detailed balance with unit sticking on optB88-vdW//rev-vdW-DF2 gives adsorbed H₂O on Si-terminated NbSi₂(101̄2) (remark: the same calculation in rev-vdW-DF2 missed its lab check on binding energies) a log10 k_des(200 °C) in s⁻¹ of 10.6, a log10 k_des(300 °C) in s⁻¹ of 11.3 and a log10 k_des(400 °C) in s⁻¹ of 11.7. detailed balance with unit sticking on optB88-vdW//rev-vdW-DF2 gives SiO adsorbed on Al/Ir-terminated IrAl(110) (remark: the same calculation in rev-vdW-DF2 missed its lab check on binding energies; a pose that displaces a surface atom is lower) a log10 k_des(200 °C) in s⁻¹ of -11.7, a log10 k_des(300 °C) in s⁻¹ of -6.9 and a log10 k_des(400 °C) in s⁻¹ of -3.6. detailed balance with unit sticking on optB88-vdW//rev-vdW-DF2 gives CO2 adsorbed on Si-terminated MnP-type RhSi(011) (axes b < a < c) (remark: the same calculation in rev-vdW-DF2 missed its lab check on binding energies) a log10 k_des(200 °C) in s⁻¹ of 8.3, a log10 k_des(300 °C) in s⁻¹ of 9.6 and a log10 k_des(400 °C) in s⁻¹ of 10.5. detailed balance with unit sticking on RPBE//rev-vdW-DF2 gives CH₂NH_ads on molybdenum (111) (remark: the same calculation in rev-vdW-DF2 missed its lab check on binding energies) a log10 k_des(200 °C) in s⁻¹ of 0.8, a log10 k_des(300 °C) in s⁻¹ of 3.7 and a log10 k_des(400 °C) in s⁻¹ of 5.7. detailed balance with unit sticking on rev-vdW-DF2 predicts that CF₂O_ads on rhodium (211) (remark: this method missed its lab check on binding energies; some starts fell apart, so it may be short-lived) has a log10 k_des(200 °C) in s⁻¹ of 8.4, a log10 k_des(300 °C) in s⁻¹ of 9.9 and a log10 k_des(400 °C) in s⁻¹ of 10.9. detailed balance with unit sticking on r2SCAN+rVV10//rev-vdW-DF2 gives SiH₂I₂ on Si-terminated hexagonal MoSi₂(101̄1) (remark: the same calculation in rev-vdW-DF2 missed its lab check on binding energies) a log10 k_des(200 °C) in s⁻¹ of 10.6, a log10 k_des(300 °C) in s⁻¹ of 11.6 and a log10 k_des(400 °C) in s⁻¹ of 12.3. detailed balance with unit sticking on rev-vdW-DF2 predicts that SiHCl₃_ads on ruthenium (0001) (remark: this method missed its lab check on binding energies; some starts fell apart, so it may be short-lived) has a log10 k_des(200 °C) in s⁻¹ of 10.8, a log10 k_des(300 °C) in s⁻¹ of 11.6 and a log10 k_des(400 °C) in s⁻¹ of 12.2. detailed balance with unit sticking on rev-vdW-DF2 predicts that BH2OCH(CH2N(CH3)2)(CH3) adsorbed on Cu(111) (remark: this method missed its lab check on binding energies) has a log10 k_des(200 °C) in s⁻¹ of 11.0, a log10 k_des(300 °C) in s⁻¹ of 12.1 and a log10 k_des(400 °C) in s⁻¹ of 12.8. detailed balance with unit sticking on r2SCAN+rVV10//rev-vdW-DF2 gives cyclo[CH(SiI₃)CHCHCHCH] adsorbed on the mixed Ru/Si-terminated (110) surface of CsCl-type RuSi (remark: the same calculation in rev-vdW-DF2 missed its lab check on binding energies) a log10 k_des(200 °C) in s⁻¹ of 2.4, a log10 k_des(300 °C) in s⁻¹ of 5.4 and a log10 k_des(400 °C) in s⁻¹ of 7.5. detailed balance with unit sticking on rev-vdW-DF2 gives WO₃_ads on tungsten (110) (remark: this method missed its lab check on binding energies) a log10 k_des(200 °C) in s⁻¹ of -46.1, a log10 k_des(300 °C) in s⁻¹ of -35.0 and a log10 k_des(400 °C) in s⁻¹ of -27.3. detailed balance with unit sticking on RPBE//rev-vdW-DF2 gives adsorbed TaF₃ on Al-terminated Al₃Ta(110) (remark: the same calculation in rev-vdW-DF2 missed its lab check on binding energies) a log10 k_des(200 °C) in s⁻¹ of -7.2, a log10 k_des(300 °C) in s⁻¹ of -2.9 and a log10 k_des(400 °C) in s⁻¹ of 0.1. detailed balance with unit sticking on optB88-vdW//rev-vdW-DF2 gives atomic Cl adsorbed on Sc/Si-terminated ScSi(010) (axes c < a < b) (remark: the same calculation in rev-vdW-DF2 missed its lab check on binding energies; the program warned about an electronic state) a log10 k_des(200 °C) in s⁻¹ of -37.3, a log10 k_des(300 °C) in s⁻¹ of -28.3 and a log10 k_des(400 °C) in s⁻¹ of -22.0. detailed balance with unit sticking on rev-vdW-DF2 predicts that Mo((CH3)3CN)2(N(CH3)2)2 adsorbed on Si-terminated Mo5Si3(110) (remark: this method missed its lab check on binding energies; some starts fell apart, so it may be short-lived) has a log10 k_des(200 °C) in s⁻¹ of -0.3, a log10 k_des(300 °C) in s⁻¹ of 3.7 and a log10 k_des(400 °C) in s⁻¹ of 6.4. detailed balance with unit sticking on rev-vdW-DF2 predicts that SiH₂Br₂(ads) on Si-terminated TiSi₂(111), C54 phase (remark: this method missed its lab check on binding energies; some starts fell apart, so it may be short-lived) has a log10 k_des(200 °C) in s⁻¹ of 10.5, a log10 k_des(300 °C) in s⁻¹ of 11.6 and a log10 k_des(400 °C) in s⁻¹ of 12.2. detailed balance with unit sticking on r2SCAN+rVV10//rev-vdW-DF2 gives adsorbed MoF₃ on Si-terminated Mo₃Si(110) (remark: the same calculation in rev-vdW-DF2 missed its lab check on binding energies) a log10 k_des(200 °C) in s⁻¹ of -19.9, a log10 k_des(300 °C) in s⁻¹ of -13.3 and a log10 k_des(400 °C) in s⁻¹ of -8.7. detailed balance with unit sticking on RPBE//rev-vdW-DF2 predicts that surface-bound CO on (001)-oriented, Mo/N-terminated beta-phase Mo₂N (remark: the same calculation in rev-vdW-DF2 missed its lab check on binding energies) has a log10 k_des(200 °C) in s⁻¹ of 2.0, a log10 k_des(300 °C) in s⁻¹ of 4.5 and a log10 k_des(400 °C) in s⁻¹ of 6.2.